{"formula": "otherwise hydrogen-covered, 2×1-reconstructed (001) surface of silicon", "case": "reaction GeH3SiH3(g) → GeH2SiH3* + H* (dissociative adsorption) at the two atoms of one dimer (bare Si and bare Si), 2.36 nm² cell", "xc": "HSE06-D3(BJ)//r²SCAN+rVV10", "remark": "r2SCAN+rVV10 missed its lab check on barriers", "E(TS) − E(adsorbed reactants) [eV]": 0.21, "E(TS) − E(separated reactants) [eV]": -0.47, "barrier ΔE‡ to the back reaction [eV]": 2.38, "effective barrier (largest climb from any state to a later one along the reaction path) [eV]": 0.21}
{"formula": "uncovered (110) face of copper", "case": "C atom (in C2H5; bonded to 2 H and C, and to 2 Cu of the surface) of the adsorbed product of the step ZnEt2 → ZnEt* + Et*, coverage 0.93 per nm²", "xc": "PBEsol ΔSCF on r²SCAN+rVV10 geometries", "remark": "not checked against measurements; the product may have lower forms", "C 1s core-level shift vs. C bonded to 3 H and C in gaseous DEZ (adsorbate-free surface work function added) [eV]": -2.26}
{"formula": "F/Ru(0001) at a coverage of 1.3 atoms/nm²", "case": "recoil ejection of F from the surface, kick along the outward normal to the F atom, which has 3 F-Ru bonds to the surface and is outermost, 0.76 nm² cell at 0 K, one trajectory after a recoil of 4.323 eV", "xc": "r²SCAN molecular dynamics", "remark": "the fragment may still share charge with the slab where its flight was stopped", "maximum restoring force F_max on F [eV/Å]": 2.30, "upward displacement of the F atom at maximum force [Å]": 0.62, "emission angle with respect to the normal at the moment the fluorine escapes the surface [°]": 0, "tangential kinetic energy of the fluorine atom as it breaks free of the surface [eV]": 0.00, "kinetic energy in the slab upon escape of the fluorine atom [eV]": 0.04, "largest slab-atom displacement at the moment the ejected F comes clear [Å]": 0.05}
{"formula": "amorphous oxide with a metal composition of In:Ga:Zn = 5:1:3", "case": "In atom (bonded to 6 O; 3.86 Å from the defect) at an O vacancy with one H 2.5 Å away (charge -1; as H on metal; the missing O was bonded to 2 In, 1 Ga and 1 Zn; the metals nearest to the vacant site are In at 1.8 Å, In at 1.9 Å, In at 2.7 Å, In at 3.3 Å and Ga at 3.6 Å)", "xc": "HSE06 on r²SCAN geometries", "remark": "such values missed their lab check, which had only other elements; a learned potential made the glass; it may ionize in a larger cell; metals trap two of the electrons, and in HSE06 such forms are almost never as stable as charge +1", "¹¹⁵In quadrupolar coupling constant C_Q [MHz]": 233}
{"formula": "the second transition state in the aqueous cleavage of the Si-O bond of Si(OH)3-OSiH3 (a cluster model of SiO2) by H3PO4", "case": "no further explicit waters, etchant at 1 mol/L, associative path; at this point: Si-O breaks", "xc": "B3LYP-D4/C-PCM", "silicon–oxygen separation along the bond to the leaving group [Å]": 2.321, "magnitude of the unstable-mode frequency [cm⁻¹]": 98}
{"formula": "Cd-doped GaAlAs2 (P-4m2, 6.25% of Ga sites substituted, 6.8×10²⁰ cm⁻³)", "case": "ordered alloy, periodic array of neutral dopants, at the undoped r2SCAN lattice, no spin-orbit coupling", "xc": "TASK on r²SCAN geometries", "remark": "the same calculation in HSE06 missed its lab check", "calculated shift in band-gap energy when the undoped host is given as many holes, balanced by a uniform negative background charge [eV]": 0.015, "m*h,opt of the undoped host at matched carrier density with jellium compensation [m0]": 0.481, "unscreened intraband plasma energy ħω_p of the undoped host cell charged with an equal number of holes in jellium [eV]": 1.40}
{"formula": "non-crystalline Al2O3 with 7.2 surface OH per nm²", "case": "reaction O-H* + Si2Cl6 → O-Si(SiCl3)Cl2* + HCl (first ligand exchange; SiCl3 = trichlorosilyl), 1.11 nm² cell", "xc": "RPBE//r²SCAN+rVV10", "remark": "not checked against measurements; one patch of a glass that a learned potential made; other bonds change too", "E_ads before reaction (negative = bound) [eV]": 0.54, "ΔE_rxn from the separated reactants to the separated products [eV]": 0.04, "reaction energy to the adsorbed product state, referenced to the separated reactants, before desorption [eV]": 0.03, "energy of desorption of the gaseous product [eV]": 0.01}
{"formula": "the gas-phase protolysis Si(OCH3)4 + PH3 → CH3OSi(OCH3)(PH2)OCH3 + CH3OH", "xc": "ωB97X-D3(BJ)", "distance between the newly bonded Si and P atoms in the first product [Å]": 2.23, "Mayer bond order of the new Si-P bond in the first product": 1.08, "Hirshfeld partial charge on the Si atom of the first product [e]": 0.45, "distance between the newly bonded H and O atoms in the second product [Å]": 0.96, "Mayer bond order between the newly bonded H and O atoms in the second product": 0.98}
{"formula": "hydroxylated hexagonal La2O3(0001), with 10.0 OH per nm²", "case": "O atom (in C4H10AlO; bonded to C and Al, and to La of the surface; accepting 2 H bonds from O) of the adsorbed product of the step O-H* + AlMe2(OiPr) → O-AlMe(OiPr)* + CH4, coverage 0.83 per nm²", "xc": "HSE06 ΔSCF on r²SCAN+rVV10 geometries", "remark": "not checked against measurements; one of several forms of this termination; the surface is metastable, as it has a lower form; the product may have lower forms; a little less sure, as it converged slowly", "BE(O 1s) − BE(O 1s of O bonded to C and Al in AlMe2(OiPr) gas) [eV]": -1.75}
{"formula": "h-boron nitride", "sg": "P63/mmc, #194", "case": "pair made of magnesium incorporated on the boron sublattice and magnesium incorporated on the boron sublattice, at the measured lattice, charge -1, spin 1/2, about C1 symmetry", "xc": "HSE", "remark": "this charge is never the stable one", "N↑ − N↓ summed over all B atoms [electrons]": 0.01, "N↑ − N↓ summed over all Mg atoms [electrons]": 0.01, "N↑ − N↓ summed over all N atoms [electrons]": 0.98}
{"formula": "amorphous oxide with a metal composition of In:Ga:Zn = 1:3:6", "case": "O atom (bonded to 2 In and 2 Zn; 2.78 Å from the defect) at an O vacancy holding two H (charge +2; as one H on metal and a hydroxyl; the missing O was bonded to 3 In and 1 Zn; nearest metals In at 2.2 Å, In at 2.4 Å, Zn at 2.5 Å, In at 3.1 Å and In at 3.2 Å)", "xc": "r²SCAN", "remark": "such values missed their lab check; a learned potential made the glass", "C_Q (e²qQ/h) of ¹⁷O [MHz]": 3.12, "asymmetry parameter η of the electric field gradient tensor": 0.17}
{"formula": "gas-phase ligand exchange Ti(N(CH3)2)2Cl2 + BH3 → TiH(N(CH3)2)2Cl + BH2Cl", "xc": "PW6B95-D3(BJ)//ωB97X-D3(BJ)", "remark": "not checked against measurements", "ΔH of reaction at 298 K [kJ mol⁻¹]": 92.1}
{"formula": "4H-silicon carbide", "sg": "P63mc, #186", "case": "rhodium incorporated on the silicon sublattice, 4H polytype, charge -1, spin 1, on the hexagonal site of Si, about Cs symmetry, nucleus: C with 4 Si at 1.88 to 1.90 Å, 4.76 Å from the atom with the most spin", "xc": "DD-PBE0 on HSE06 geometries", "remark": "the ground state is unsure", "A_iso(¹³C) [MHz]": 9.16, "b(¹³C) (where A∥ = a + 2b) [MHz]": 1.03, "∫(ρ↑ − ρ↓) dV over the atom's Voronoi cell [electrons]": 0.021}
{"formula": "[VOF3(OH)]²⁻(aq)", "case": "distorted trigonal bipyramidal, doublet", "xc": "ωB97M-V/SMD//B3LYP-D4 with no outer waters", "V IAO atomic charge [e]": 1.50, "average intrinsic atomic orbital (IAO) charge per F ligand [e]": -0.71, "IAO atomic charge of the oxido ligand [e]": -0.76, "net charge of the coordinated OH group in the intrinsic atomic orbital basis [e]": -0.61, "highest IAO charge on any H atom [e]": 0.368, "spin population on V": 1.05}
{"formula": "amorphous oxide with a metal composition of In:Ga:Zn = 1:4:1", "case": "metal atom (of those within 4 Å) whose 1s level changes most at an O vacancy (charge +2)", "xc": "r²SCAN", "remark": "such values missed their lab check, which had only other elements; a learned potential made the glass; some sites include a lasting rearrangement of the glass", "average magnitude of C_Q = e²qQ/h for ¹¹⁵In over 5 sites where the species is In [MHz]": 284, "unsigned quadrupolar coupling C_Q of the ¹¹⁵In nucleus, lowest value among 5 sites where the species is In [MHz]": 171, "unsigned quadrupolar coupling C_Q of the ¹¹⁵In nucleus, greatest value among 5 sites where the species is In [MHz]": 348, "1σ width of the distribution of indium-115 quadrupolar coupling (C_Q) magnitudes over 5 In sites [MHz]": 69}
{"formula": "Si (Fd-3m) substitutionally doped with 1.5×10²¹ cm⁻³ V (3.12 at.%)", "case": "periodic array of neutral dopants, at the undoped r2SCAN lattice, no spin-orbit coupling", "xc": "r²SCAN", "remark": "not checked against measurements; its carriers are neither clearly free nor bound", "ΔE on doping (lowest sublevel of the split CB edge, majority spin) [eV]": -1.246, "majority-spin spectral weight of the lowest CBM sublevel [%]": 9, "majority-spin energy shift due to doping of the second-lowest-lying level of the split conduction band bottom [eV]": 0.143, "majority-spin weight of the second-lowest level split from the CBM [%]": 61, "majority-spin doping-induced shift of the third-lowest split conduction band edge level [eV]": 0.595, "spectral weight of the third-lowest CBM-derived level (majority spin) [%]": 21}
{"formula": "the aqueous oxidation of the Ge-Ge bond of GeH2(OH)-GeH3 (a cluster model of germanium) by H2O2 with NH3", "case": "3 further explicit waters, etchant at 1 mol/L, its parts already together, one-step oxidation", "xc": "ωB97M-V/C-PCM//B3LYP-D4", "remark": "this method missed its lab check; ωB97M-V's barriers for Ge and SiGe are far above those from measured etch rates", "activation free energy at 25 °C (largest rise from the reactants or any earlier minimum) [kJ mol⁻¹]": 109.0, "log10(k_Eyring/s⁻¹) per bond at 25 °C with 1 mol/L pre-associated etchant": -6.3}
{"formula": "ZnSe (F-43m) with N on 3.12% of the Se sites (6.9×10²⁰ cm⁻³)", "case": "periodic array of neutral dopants, at the undoped r2SCAN lattice, no spin-orbit coupling", "xc": "r²SCAN", "remark": "the same calculation in HSE06 missed its lab check", "calculated ΔEg on doping (host-like band edges) [eV]": -0.142}
{"formula": "Ge (germanium)", "case": "pair made of carbon at a substitutional site and bismuth at a substitutional site, in its lowest form at each charge", "xc": "r²SCAN", "charge-state transition level (+/0) referenced to the VBM [eV]": 0.16, "pressure coefficient of the energy separation from the VBM up to the (+1/0) level [meV/GPa]": 14, "d[EC − ε(+1/0)]/dP [meV/GPa]": 33}
{"formula": "an O vacancy with added F near the interface of Si4O5N2 on Si(001)", "case": "1.5 Å into the amorphous Si4O5N2 from interface 1", "xc": "HSE", "remark": "one site in one model; the passivant doesn't stay bonded at the defect; this method missed its lab check", "Fermi energy relative to the Si VBM at which charge states +1 and -1 are equally stable [eV]": 0.78}
{"formula": "gas-phase protolysis of the aluminum complex Al(CH3CH(CH3)O)(CH3)(NH2) by NH3 to give Al(CH3CH(CH3)O)(NH2)2 + CH4", "xc": "ωB97M-V//ωB97X-D3(BJ)", "Eckart transmission coefficient for the highest-energy transition state at 100 °C": 5, "Eckart transmission coefficient for the highest-energy transition state at 200 °C": 2.6, "Eckart transmission coefficient for the highest-energy transition state at 300 °C": 1.9, "Eckart transmission coefficient for the highest-energy transition state at 400 °C": 1.6}
{"formula": "AbA–BcB stacking of bilayer WSSe with its S-W-Se sheets in S-to-S contact", "case": "under a vertical pressure of 4 GPa, sites lettered from the bottom, anions in capitals", "xc": "HSE06-D3(BJ) on r²SCAN+rVV10 geometries", "remark": "not checked against measurements", "potential step (top vacuum minus bottom vacuum) [mV]": -112.1}
{"formula": "WSe2 (tungsten diselenide)", "case": "primary knock-on tungsten atom, 2H polytype, bonded to 6 Se, 150-atom cell at 0 K, at r2SCAN+rVV10's lattice, kicked along [-0.32 1 -0.68 -0.47], 16° from pointing at a bonded neighbour, on a line that passes 0.7 Å from the Se atom 2.4 Å ahead", "xc": "r²SCAN molecular dynamics", "maximum PKA displacement at a recoil energy of 6.91 eV [Å]": 0.80, "maximum PKA displacement at a recoil energy of 9.95 eV [Å]": 1.00, "maximum PKA displacement at a recoil energy of 14.3 eV [Å]": 1.89, "maximum PKA displacement at a recoil energy of 17.2 eV [Å]": 2.58, "maximum PKA displacement at a recoil energy of 20.6 eV [Å]": 3.04, "maximum PKA displacement at a recoil energy of 24.8 eV [Å]": 3.63}
{"formula": "S(O)2(OH)(OOH) + GeH4 reaction yielding H2SO4 + GeH3(OH) in water", "case": "undissociated molecules at 1 mol/L in pure water, no explicit solvent", "xc": "DLPNO-CCSD(T)/CBS//B3LYP-D4 plus ωB97M-V/SMD solvation", "remark": "checked against only a few measurements", "ΔrG(25 °C) [kJ mol⁻¹]": -385.5}
{"formula": "β-Si3N4(0001) (6.0 NH2/nm², 6.0 NH/nm²)", "case": "Si atom (in a molecule with no bond to the surface; bonded to 3 O and C) of intact adsorbed SiPh(OMe)3, coverage 0.67 per nm²", "xc": "HSE06 ΔSCF on r²SCAN+rVV10 geometries", "remark": "its lab check passed, but had no case like this", "Si 2p3/2 core-level binding energy (CLBE, from the surface's pre-adsorption vacuum level, aligned to one measured peak) [eV]": 106.64, "XPS chemical shift of Si 2p3/2 from the substrate component [eV]": 1.96}
{"formula": "third transition state in the aqueous cleavage of the Ge-Ge bond of GeH(GeH3)(OH)-GeH3 (a cluster model of germanium) by water (helped by NH3)", "case": "3 further explicit waters, etchant at 1 mol/L, associative path; at this point: H transfer", "xc": "ωB97M-V/SMD//B3LYP-D4", "q_IAO(central Ge) [e]": 1.01, "net atomic charge of the leaving Ge from IAO population analysis [e]": -0.08}
{"formula": "C", "sg": "Fd-3m", "case": "Se on C's site, charge -1, spin 1/2, about Cs symmetry, nucleus: C with 4 C at 1.52 to 1.56 Å, 2.54 Å from the atom with the most spin", "xc": "DD-PBE0 on HSE06 geometries", "remark": "this charge is never the stable one; probably depends on the cell's size", "A_iso(¹³C) [MHz]": 38.5, "b(¹³C) (where A∥ = a + 2b) [MHz]": 0.57, "∫(ρ↑ − ρ↓) dV over the atom's Voronoi cell [electrons]": 0.013}
{"formula": "Nb at the coincidence interface of Rh(111) with Al-terminated α-Al2O3(0001)", "case": "one solute atom per 0.75 nm², matched at 3:1 surface cells, rotated by 30°, Al2O3 strained by -2.2% and -2.2%", "xc": "GGA-PBEsol", "remark": "the same calculation in r2SCAN missed its lab check; an idealized interface, with no sites tried inside the Al2O3; the cell's two interfaces act on each other across the thin layer; a lower structure may exist", "Rice-Wang strengthening energy per solute atom (positive = strengthening, negative = embrittling), solute remaining on the Rh surface [eV]": -0.09}
{"formula": "ordered Ga0.75Al0.25P", "sg": "P-43m, #215", "case": "rhenium incorporated on the gallium sublattice, an ordered alloy, in the growth that favours it most, with chemical potentials relative to the elements of -0.13 eV for Re and -0.39 eV for Ga", "xc": "r²SCAN with HSE06 band edges", "remark": "not checked against measurements", "defect formation enthalpy with the Fermi energy at midgap [eV]": 2.43}
{"formula": "one absorbed water molecule (undissociated or split into a hydroxyl pair) in an amorphous oxide with cation ratio In:Ga:Zn = 1:1:4", "xc": "HSE06 (relaxed in HSE06)", "remark": "a learned potential made the glass; not checked against measurements, and a related check on crystals missed", "SD over void-adjacent sites of ΔE = E_2OH − E_mol [eV]": 0.40}
{"formula": "SiO2(101) (α-cristobalite, single SiOH: 4.9 nm⁻²)", "case": "C atom (in C4H12N2Sb; bonded to 3 H and N; one of 4 alike) of the adsorbed product of the step O-H* + Sb(NMe2)3 → O-Sb(NMe2)2* + HNMe2, coverage 0.61 per nm²", "xc": "HSE06 ΔSCF on r²SCAN+rVV10 geometries", "remark": "its lab check passed, but had no case like this; the product may have lower forms; less sure, as electrons probably drifted into a level that the hole pulls down", "C 1s core-level binding energy (CLBE, from the surface's pre-adsorption vacuum level, aligned to one measured peak) [eV]": 291.06}
{"formula": "HfSiO4", "sg": "I41/amd", "case": "La on Hf's site next to N on O's site, charge 0, Cs symmetry, local vibrational mode: the only one, mainly a stretch of Si-N, in a phonon gap", "xc": "r²SCAN", "fractional contribution of the defect's nitrogen atom to the kinetic energy of the mode": 0.75, "kinetic energy fraction of the mode localized on a Si neighbor at 1.76 Å from the defect N": 0.21, "polar angle θ of the displacement relative to c (defect N) [°]": 60}